DFT results

Compound & Symmetry & System & Functional & Remark & Result \\
\hline
Ir4Cu3O12 & No. 204 & Rh incorporated on the Ir sublattice, 1/8 substitution & optB88-vdW & doubtful & M_tot per cell 0.054 μB \\
Ti2Mo6CN3 & No. 5 & neutral vacant Mo site (next to 3 N), 36-atom supercell, referenced to the pure elements & LDA & doubtful: it includes the strain energy of another functional's geometry & formation energy E_f 3.10 eV \\
TiVC & No. 122 & (110)-oriented surface, thickness t = 7.3 Å & r²SCAN & doubtful: the cells may be in different spin or electronic states, so their differences needn't come from the stated change & vacuum work function 3.18 eV \\
TiAu2 & No. 139 & (101)-oriented surface, thickness t = 15.8 Å & r²SCAN & - & density of states within about 0.2 eV of the Fermi energy 0.584 states/eV per atom; spin polarization P close to the Fermi level 18.74 %; highest spin magnetic moment among all atomic sites 0.628 μB \\